Task: estimate the r²SCAN result for the (10-17) face of Mg2BiN (space group R-3m).
Answer: surface formation energy 0.63 J/m^2